First-principles data

Co5Fe2 [C2/m, #12] by SevenNet-0 (machine-learned potential) => bulk modulus B_0 169 GPa
delta′-NNb [P6_3/mmc, #194], uniaxial strain ∥ [11-20]: +1.5% by r2SCAN meta-GGA => electronic density of states near the Fermi level (within about 0.2 eV) 0.183 states/eV per atom, avg. Fermi velocity v_F 4.597 10⁵ m/s, strain energy per atom 3.648 meV per atom, uniaxial stress σ (positive in tension) 7.384 GPa
CrPd9Ta2 [P4/mmm, #123] by DFT (PBEsol) => volume 15 Å³ per atom
NbWMo2 [Fm-3m], on the lattice of NbWCr2 by mBEEF (remark: doubtful) => avg. Fermi velocity v_F 7.603 10⁵ m/s
FeRh4 [R-3m, #166] by PET-OMat-S (machine-learned potential) => volume 14 Å³ per atom
BSe [R-3m, #166], at 3 gigapascals by rev-vdW-DF2 => volume 15 Å³ per atom
Cs2PbTe2 [Ibam, #72], +2.4% (001) biaxial strain by r2SCAN meta-GGA => strain energy per atom 4.370 meV per atom, ⟨σ_∥⟩ (tension positive) 0.560 GPa
C16 Al2Cu, +2.4% (100) biaxial strain by AM05 => electronic density of states near the Fermi level (within about 0.2 eV) 0.343 states/eV per atom
Mo3S4Te2 [P3m1, #156] by HSE06+D3(BJ) => volume 19 Å³ per atom
Co7In [Fm-3m, #225], at 7.5 gigapascals by DFT (PBEsol) => computed band-gap energy 0.0 eV
N2Ti3Zn [P6_3/mmc, #194] by DFT (PBEsol) => volume 12 Å³ per atom
LiTaIrAl [F-43m] by optB86b-vdW => volume 14 Å³ per atom
Co3PtCu3 [R3m] by WC => electronic density of states near the Fermi level (within about 0.2 eV) 0.981 states/eV per atom, spin polarisation near the Fermi level -67.12 %, maximum site-projected spin moment 1.690 Bohr magnetons
Cl2Co [Fm-3m, #225] by PBEsol+DMFT (remark: not the ground state) => largest paramagnetic-state d-shell local moment at long times 2.908 Bohr magnetons, largest unscreened (instantaneous) d-shell local moment 2.925 Bohr magnetons
Au2Nb3 [I4/mmm, #139] by HISS+SOC => computed band-gap energy 0.0 eV
GaInSe3TeZn [P1, #1], P1-ordered, unlike-pair fraction 50% by r2SCAN meta-GGA => energy measured from that of the P1 ordering with an unlike-pair fraction of 100% 11.90 meV per atom
RuCuAl4 [P4/mmm] by r2SCAN meta-GGA => volume 16 Å³ per atom
Al3InN3Sb [Cm, #8] by r²SCAN+SOC => electronic density of states near the Fermi level (within about 0.2 eV) 0.197 states/eV per atom
Zr3Pt2NiSi3 [Imm2], on the lattice of Ti3Pt2NiSi3 by SCAN => computed minimum direct band gap 1.241 eV
AgCuHgSnTe4 [I-4, #82] by SevenNet-0 (machine-learned potential) => volume 33 Å³ per atom
antifluorite Cl6K2Sn by r2SCAN meta-GGA => bulk modulus B_0 17 GPa; vs experimental value: bulk modulus = 14.3 GPa
F6Mg2Sn [P-62m, #189], uniaxial strain ∥ [0001]: +0.5% by DFT (PBEsol) => softest optical mode frequency at q = 0 (negative if unstable) 57.06 1/cm, direction-averaged optical dielectric constant 2.582, long-wavelength refractive index n_∞ averaged over polarisation directions 1.607, birefringence Δn (n_e − n_o) 0.025
GeMoO2 [P3m1, #156], keeping the MoSnO2 lattice by HSE06 hybrid DFT => computed band-gap energy 0.0 eV
CrO6Sr2Ta [I4/m, #87] by DFT (PBEsol) (remark: not the ground state) => volume 12 Å³ per atom